DFT results

crystal & system & method & remark & result \\
\hline
monolayer GaSe-type AlS on a polar monolayer of CuInP2S6 & √3×√3 on 1×1 cells, rotated by 30°, the polar layer strained to fit, the polar layer's dipole towards GaSe-type AlS, which lies on its side with the Cu & r2SCAN+rVV10 & not checked against measurements & valence band maximum relative to the vacuum above (at Γ in the supercell's folded zone) -6.029 eV; layer-projected weight of the valence band maximum (VBM) on layer 1 from the bottom 100 %; layer-projected weight of the valence band maximum (VBM) on layer 2 from the bottom 0.00 %; conduction band minimum relative to the vacuum above (at M in the supercell's folded zone) -4.039 eV; fraction of the CBM state localized on layer 1 from the bottom 3 %; fraction of the CBM state localized on layer 2 from the bottom 97 % \\
a 3-layer stack of MoS2 in AbA CaC AbA stacking & sites lettered from the bottom, anions in capitals & r2SCAN+rVV10 & not checked against measurements & Γ-point valence band edge referenced to the upper vacuum level -5.619 eV; layer-projected weight of the valence band maximum (VBM) on layer 1 from the bottom 22 %; layer-projected weight of the valence band maximum (VBM) on layer 2 from the bottom 56 %; layer-projected weight of the valence band maximum (VBM) on layer 3 from the bottom 22 %; conduction band edge at K with respect to the vacuum level above the slab -4.442 eV; fraction of the CBM state localized on layer 1 from the bottom 0.00 % \\
parallel bilayer of SnS2 on H-MoTe2 in AbA BcA stacking & stacking written from the bottom layer up, anion sites capitalized, lattice mismatch fully accommodated by strain & rev-vdW-DF2 with spin-orbit coupling & not checked against measurements; rough, as the gap is nearly or fully closed & vacuum-aligned VBM at K (upper-side vacuum) -5.403 eV; layer-projected weight of the valence band maximum (VBM) on layer 1 from the bottom 99 %; layer-projected weight of the valence band maximum (VBM) on layer 2 from the bottom 1 %; EC(M) − E_vac,top -5.257 eV; fraction of the CBM state localized on layer 1 from the bottom 13 %; fraction of the CBM state localized on layer 2 from the bottom 87 % \\
a parallel bilayer of InSe in AbbA BccB stacking & at +4% biaxial strain, sites lettered from the bottom, anions in capitals & LDA & not checked against measurements & VBM relative to the vacuum level above -5.629 eV; EC − E_vac,top -5.189 eV \\
5-layer WS₂ with AbA BaB AcA BaB AbA stacking & stacking sequence read from the bottom up, capital letters denote anions & rev-vdW-DF2 & not checked against measurements & VBM relative to the vacuum level above -5.334 eV; EC − E_vac,top -4.270 eV \\
a 4-layer stack of H-MoTe2 in AbA CaC AbA BaB stacking & sites lettered from the bottom, anions in capitals & optB86b-vdW & not checked against measurements & VBM relative to the vacuum level above -4.975 eV; EC − E_vac,top -4.127 eV \\
antiparallel PtS₂/HfS₂ heterobilayer with AbC BaC stacking (PtS₂ on top) & stacking written from the bottom layer up, anion sites capitalized, lattice mismatch fully accommodated by strain & LDA & not checked against measurements & VBM relative to the vacuum level above -6.332 eV; EC − E_vac,top -5.725 eV \\
α-In₂Se₃ vdW bilayer stacked AbBcA BaCcB with fourfold coordination in the two outer cation planes & under 0.5 GPa of vertical compressive stress, atomic planes lettered upward, capitals mark anions & rev-vdW-DF2 with spin-orbit coupling & not checked against measurements; a layer's own planes slip at some shifts, so it may keep its form only by symmetry & vacuum-aligned VBM (upper-side vacuum as zero, at 0.38 of the Γ-to-K path) -5.160 eV; layer-projected weight of the valence band maximum (VBM) on layer 1 from the bottom 51 %; layer-projected weight of the valence band maximum (VBM) on layer 2 from the bottom 49 %; EC(Γ) − E_vac,top -4.743 eV; fraction of the CBM state localized on layer 1 from the bottom 48 %; fraction of the CBM state localized on layer 2 from the bottom 52 % \\
bilayer of WSSe (S-W-Se from the bottom) in AbA BcB stacking & stacking sequence read from the bottom up, capital letters denote anions & rev-vdW-DF2 with spin-orbit coupling & not checked against measurements & vacuum-aligned VBM at K (upper-side vacuum) -4.496 eV; layer-projected weight of the valence band maximum (VBM) on layer 1 from the bottom 100 %; layer-projected weight of the valence band maximum (VBM) on layer 2 from the bottom 0.00 %; CBM at 0.55 of Γ→K vs. vacuum (top surface) -3.649 eV; fraction of the CBM state localized on layer 1 from the bottom 10 %; fraction of the CBM state localized on layer 2 from the bottom 90 % \\
AbC AcB-stacked antiparallel bilayer PtSe₂ & εxx = εyy = +4%, atomic planes listed from the bottom, A/B/C for anions and a/b/c for cations & optB86b-vdW & not checked against measurements & VBM relative to the vacuum level above -5.193 eV; EC − E_vac,top -4.846 eV \\
van der Waals stack of 5 WSe₂ monolayers arranged as AbA CaC AbA CaC AbA & stacking sequence read from the bottom up, capital letters denote anions & r2SCAN+rVV10 & not checked against measurements & Γ-point valence band edge referenced to the upper vacuum level -5.088 eV; layer-projected weight of the valence band maximum (VBM) on layer 1 from the bottom 5 %; layer-projected weight of the valence band maximum (VBM) on layer 2 from the bottom 24 %; layer-projected weight of the valence band maximum (VBM) on layer 3 from the bottom 40 %; layer-projected weight of the valence band maximum (VBM) on layer 4 from the bottom 24 %; layer-projected weight of the valence band maximum (VBM) on layer 5 from the bottom 5 % \\
WS₂ monolayer supported on a polar α-In₂Se₃-like Ga₂S₃ monolayer & 2×2/√3×√3 stacking, 30° rotation, mismatch taken up by the polar layer, its sixfold-coordinated side facing WS₂ and its dipole pointing away & rev-vdW-DF2 & not checked against measurements & VBM relative to the vacuum level above -5.942 eV; EC − E_vac,top -5.378 eV \\
a stack of MoS2, WS2 and MoS2 (bottom to top) in AbA BcB AbA stacking & sites lettered from the bottom, anions in capitals, strained to a common lattice & LDA & not checked against measurements & VBM relative to the vacuum level above -5.370 eV; EC − E_vac,top -4.405 eV \\
an antiparallel bilayer of Bi2Se3 on InSe in AbbA BaCbA stacking & sites lettered from the bottom, anions in capitals, strained to a common lattice & optB86b-vdW & not checked against measurements & VBM relative to the vacuum level above -5.762 eV; EC − E_vac,top -5.013 eV \\
bilayer of WSSe (Se-W-S from the bottom) on MoSSe (S-Mo-Se from the bottom) in AbA CaC stacking & stacking written from the bottom layer up, anion sites capitalized, lattice mismatch fully accommodated by strain & rev-vdW-DF2 & not checked against measurements & VBM relative to the vacuum level above -5.928 eV; EC − E_vac,top -4.584 eV \\
an antiparallel bilayer of SnS2 in AbC AcB stacking & sites lettered from the bottom, anions in capitals & rev-vdW-DF2 with spin-orbit coupling & not checked against measurements & VBM energy at 0.32 of the Γ→M path referenced to the vacuum level above -6.886 eV; layer-projected weight of the valence band maximum (VBM) on layer 1 from the bottom 59 %; layer-projected weight of the valence band maximum (VBM) on layer 2 from the bottom 41 %; EC(M) − E_vac,top -5.541 eV; fraction of the CBM state localized on layer 1 from the bottom 36 %; fraction of the CBM state localized on layer 2 from the bottom 64 % \\
5-layer stack of BN in Ab Ca Ac Ca Ab stacking & stacking sequence read from the bottom up, capital letters denote anions & r2SCAN+rVV10 & not checked against measurements & vacuum-aligned VBM (upper-side vacuum as zero, at 0.93 of the Γ-to-K path) -5.978 eV; layer-projected weight of the valence band maximum (VBM) on layer 1 from the bottom 2 %; layer-projected weight of the valence band maximum (VBM) on layer 2 from the bottom 26 %; layer-projected weight of the valence band maximum (VBM) on layer 3 from the bottom 43 %; layer-projected weight of the valence band maximum (VBM) on layer 4 from the bottom 26 %; layer-projected weight of the valence band maximum (VBM) on layer 5 from the bottom 2 % \\
AbC AcB-stacked antiparallel bilayer ZrSe₂ & under 4 GPa of vertical compressive stress, atomic planes lettered upward, capitals mark anions & rev-vdW-DF2 & not checked against measurements & VBM relative to the vacuum level above -5.664 eV; EC − E_vac,top -5.305 eV \\
single MoS₂ sheet placed on a single polar sheet of CuBiP₂S₆ & (2×2)/(1×1) supercell, lattice mismatch taken up by the polar layer, its dipole and Cu side facing MoS₂ & r2SCAN+rVV10 & not checked against measurements & valence band maximum relative to the vacuum above (at Γ in the supercell's folded zone) -6.034 eV; layer-projected weight of the valence band maximum (VBM) on layer 1 from the bottom 11 %; layer-projected weight of the valence band maximum (VBM) on layer 2 from the bottom 89 %; conduction band minimum relative to the vacuum above (at K in the supercell's folded zone) -4.383 eV; fraction of the CBM state localized on layer 1 from the bottom 0.00 %; fraction of the CBM state localized on layer 2 from the bottom 100 % \\
monolayer GeSe (SnS type) & relaxed from an initially polar configuration at a biaxial strain of -2% & PBEsol with spin-orbit coupling & not checked against measurements & valence band maximum relative to the vacuum above (at 0.80 of the way from Γ to X) -3.946 eV; CBM at 0.81 of Γ→Y vs. vacuum (top surface) -3.454 eV \\
an NbOI2-type monolayer of NbOCl2 & at +4% biaxial strain, relaxed from a polar start & PBEsol & not checked against measurements & VBM relative to the vacuum level above -5.799 eV; EC − E_vac,top -4.781 eV \\
a stack of MoSe2, WSe2 and WSe2 (bottom to top) in AbA CaC AcA stacking & sites lettered from the bottom, anions in capitals, strained to a common lattice & optB86b-vdW & not checked against measurements & VBM relative to the vacuum level above -5.106 eV; EC − E_vac,top -3.985 eV \\
3-layer stack of MoSi2N4 in AbBcBbA CaAbAaC AbBcBbA stacking & stacking sequence read from the bottom up, capital letters denote anions & r2SCAN+rVV10 & not checked against measurements & Γ-point valence band edge referenced to the upper vacuum level -5.306 eV; layer-projected weight of the valence band maximum (VBM) on layer 1 from the bottom 6 %; layer-projected weight of the valence band maximum (VBM) on layer 2 from the bottom 87 %; layer-projected weight of the valence band maximum (VBM) on layer 3 from the bottom 6 %; conduction band edge at K with respect to the vacuum level above the slab -3.560 eV; fraction of the CBM state localized on layer 1 from the bottom 50 % \\
stack of α-In2Se3-type In2S3 (fourfold side up), α-In2Se3-type In2S3 (fourfold side up) and α-In2Se3-type In2S3 (fourfold side down) (bottom to top) in AcBbA BaCcB CaAbC stacking & stacking sequence read from the bottom up, capital letters denote anions & HSE06 on r2SCAN+rVV10 geometries & not checked against measurements; rough, as the gap is nearly or fully closed & VBM energy at 0.25 of the Γ→M path referenced to the vacuum level above -5.978 eV; layer-projected weight of the valence band maximum (VBM) on layer 1 from the bottom 100 %; layer-projected weight of the valence band maximum (VBM) on layer 2 from the bottom 0.00 %; layer-projected weight of the valence band maximum (VBM) on layer 3 from the bottom 0.00 %; EC(Γ) − E_vac,top -5.870 eV; fraction of the CBM state localized on layer 1 from the bottom 2 % \\